Crystal  Space group  System  Theory  Result
Si₅C₃Ge₂(100) slab  No. 5  3.8 Å thick film  DFT (LDA)  work function φ 4.98 eV
Al₂Ga₂N₃P(11-20) slab  No. 156  8.3 Å thick film  DFT-PBE  CBM depth below vacuum 3.86 eV